Computed values

Q: What does r2SCAN+rVV10 give for tetragonal ZnGa<sub>2</sub>SiAs<sub>4</sub> (#121)?
A: The calculated lowest direct bandgap is 1.35 eV.

Task: estimate the RPBE result for a (105)-oriented orthorhombic LuNiGe<sub>2</sub> surface (#71) (remark: on (105), with the saddle 0.13 eV below the gas).
Answer: RPBE activation energy for H<sub>2</sub>S dissociation from the gas phase 0.00 eV

Q: What does r2SCAN+rVV10 give for orthorhombic Ag<sub>2</sub>Se (#62)?
A: The compression modulus is 74 GPa.

Task: estimate the r2SCAN result for a (100)-oriented triclinic Cu<sub>2</sub>ZnSiTe<sub>3</sub>S surface (#1).
Answer: γ<sub>surf</sub> 0.4 J m⁻²

Task: estimate the a search for hops corrected in HSE06 (with a learned potential, which alone relaxed some or all structures) result for ferroelectric LiNbO<sub>3</sub> (ion: O, by: vacancy, directions: 3).
Answer: activation energy for oxygen migration in all three dimensions by the vacancy mechanism, calculated with HSE06 0.81 eV

Q: What does r2SCAN give for a (11-22)-oriented hexagonal Zr<sub>5</sub>Pb<sub>3</sub>Te surface (#193) (remark: on (11−22), next to Zr)?
A: The r2SCAN dissociative adsorption energy of H<sub>2</sub> (adjacent fragments) is -1.74 eV.

Task: estimate the r2SCAN result for tetragonal Zr<sub>2</sub>AlSi<sub>2</sub> (#127).
Answer: magnetic moment 0.0 Bohr magnetons per atom

Task: estimate the r2SCAN+rVV10 result for orthorhombic Rb<sub>7</sub>NbAs<sub>4</sub> (#31).
Answer: crystallographic density D<sub>x</sub> 3.87 g cm⁻³, E<sub>hull</sub> (compound itself excluded from the hull) -28 meV atom⁻¹ and cohesive energy per atom 2.67 eV atom⁻¹